Simulation summary

HSE06 gives SnGe2Sb6S3Te9 [#8] (remark: doubtful: it includes the strain energy of another functional's geometry) a mixing enthalpy with respect to R3m GeSb2STe3 and R3m SnSb2STe3 of -0.845 meV/atom.